With GGA-PBEsol, we obtain for intermetallic MnFe3Co2Ni2 in C222 (remark: doubtful) a mixing enthalpy with respect to I-4m2 Mn2CoNi and I-4m2 Fe2CoNi of 21.39 meV/atom, a ν_VRH of 0.280, a longitudinal sound velocity vl (polycrystalline) of 5.823 km s⁻¹, a vt (polycrystal) of 3.217 km s⁻¹ and an elastic Debye temperature θD of 485.6 K.